Simulation summary

According to PBE+D2, Cl2 Co1 (C2/m, No. 12) (remark: not the ground state) has a net magnetic moment of 0.00 μB per atom. According to DFT-PBEsol, ordered Sn$_{0.25}$Ge$_{0.25}$Si$_{0.5}$O$_2$ (Cmm2, No. 35) (+1.6% biaxial (100) strain at constant perpendicular cell length) has a hole mass (harmonic mean over directions) of 1.434 m_e, an energy relative to the unstrained cell of 9.184 meV/atom and a mean in-plane stress, positive in tension of 9.974 GPa.